Computed values

mBEEF run on tetragonal LuCr4Al8 (No. 139), neutral Cr on the Al site (14-fold site), 26-atom host supercell (remark: doubtful) finished: average DOS within approximately ±0.4 eV of the Fermi level = 0.603 states/eV per atom, max. atomic spin moment m_s = 2.956 μB
TM run on IrRhIn2 (P4/mmm) finished: average DOS within approximately ±0.4 eV of the Fermi level = 0.439 states/eV per atom
SOGGA run on tetragonal Ag4Sn (No. 87) finished: average DOS within approximately ±0.4 eV of the Fermi level = 0.275 states/eV per atom
LDA run on tetragonal Ag3Cu (No. 129), neutral missing Cu atom, 32-atom host supercell finished: average DOS within approximately ±0.4 eV of the Fermi level = 0.284 states/eV per atom
r²SCAN+rVV10 run on monoclinic Ti7CuAl6 (No. 10), neutral O interstitial, 28-atom host supercell finished: average DOS within approximately ±0.4 eV of the Fermi level = 0.792 states/eV per atom
r2SCAN run on cubic HfRu3C (No. 221), neutral missing Ru atom, 40-atom host supercell finished: average DOS within approximately ±0.4 eV of the Fermi level = 0.331 states/eV per atom
PBEsol run on Hf2C (Fd-3m) finished: average DOS within approximately ±0.4 eV of the Fermi level = 0.375 states/eV per atom
PBEsol run on Mg2ZrPt9 (P4/mmm), Ni substituting for Pt (site 1 of 4), 1 in 18 finished: average DOS within approximately ±0.4 eV of the Fermi level = 0.703 states/eV per atom
rVV10 run on trigonal RhNi3Se8 (No. 164) finished: average DOS within approximately ±0.4 eV of the Fermi level = 0.468 states/eV per atom, arithmetic mean of the Voigt and Reuss shear moduli = 24.81 GPa, isotropic Young's modulus in the Voigt–Reuss–Hill (VRH) scheme = 65.32 GPa, elastic stiffness coefficient c11 = 139.8 GPa, elastic stiffness coefficient c12 = 53.49 GPa, elastic stiffness coefficient c13 = 32.57 GPa
N12 run on monoclinic Pd5S2 (No. 15) finished: average DOS within approximately ±0.4 eV of the Fermi level = 0.634 states/eV per atom
r2SCAN run on tetragonal Pt5ZnAs (No. 123), neutral Zn on the As site, 28-atom host supercell finished: average DOS within approximately ±0.4 eV of the Fermi level = 0.597 states/eV per atom
TASK run on tetragonal FeNi7 (No. 123), neutral missing Ni atom (site 3 of 3), 32-atom host supercell finished: average DOS within approximately ±0.4 eV of the Fermi level = 0.939 states/eV per atom, spin polarization ratio near the Fermi energy = -72.39 %, net magnetic moment of the simulation cell (spin only) = 31.54 μB, max. atomic spin moment m_s = 3.282 μB
HSE06 run on orthorhombic CrRh2Ni5 (No. 55) finished: average DOS within approximately ±0.4 eV of the Fermi level = 0.806 states/eV per atom
PBEsol run on NiCu5In2 (P4/mmm) finished: average DOS within approximately ±0.4 eV of the Fermi level = 0.390 states/eV per atom
r²SCAN+SOC run on cubic ZnInSn (No. 216), Al substituting for Zn, substitution level 1/8 finished: average DOS within approximately ±0.4 eV of the Fermi level = 0.428 states/eV per atom
PBEsol run on tetragonal Mg4Au5Cu (No. 123) finished: average DOS within approximately ±0.4 eV of the Fermi level = 0.273 states/eV per atom